When K3Ce2ThSe6 in C2/m is calculated with r2SCAN+rVV10, the theoretical energy gap is 0.00 eV.